We ran HSE06 on FePO4·H2O (C2/c) and found that its calculated minimum vertical gap between the valence and conduction bands is 3.43 eV.